DFT results

MgSnCoF<sub>6</sub> (space group P312), (11-20)-oriented surface, 10.6 Å slab / DFT (r2SCAN) / max. atomic spin moment m<sub>s</sub> 2.677 μ_B
Ni<sub>5</sub>O<sub>8</sub> (space group C2/m), (100)-oriented surface, 9.0 Å slab / hybrid DFT (HSE06) (remark: not the ground state) / max. atomic spin moment m<sub>s</sub> 1.704 μ_B